Simulation summary

r²SCAN+rVV10 gives an I atom (bonded to 3 Ir of the surface; one of 2 alike) of reacted SiH2I2 (split into SiH (on Ir), H (on Ir) and 2 × I (on Ir)) on clean Ir(111) surface (adsorbate coverage of 0.98 per nm²) (remark: other products may be lower) a shortest bond length I-Ir (to the surface) of 2.69 Å, a longest bond length I-Ir (to the surface) of 2.76 Å and a height above the adsorbate-free surface's top heavy atom of 2.2 Å.